Calculated properties

## NaTi2O3 (space group P-3m1), -1.2% uniaxial strain along [11-20]
MACE-MPA-0 (machine-learned potential) results
mean atomic volume: 10 Å^3/atom

## LaPd2Ge2 (space group I4/mmm)
r2SCAN meta-GGA results
remark: doubtful: it includes the strain energy of another functional's geometry
formation energy: -0.9 eV/atom

## monoclinic Pb5SnSe6 (space group #10)
r2SCAN meta-GGA results
minimum first-shell distance around Sn: 3.037 Å
first-shell Sn bond distance (max.): 3.037 Å

## tetragonal BaNi2Ge2 (space group #139)
MACE-MPA-0 (machine-learned potential) results
formation energy: -0.5 eV/atom